[r2SCAN+rVV10] VWSi4 (010) surface (space group Cmmm), 15.6 Å film: work function φ = 4.5 eV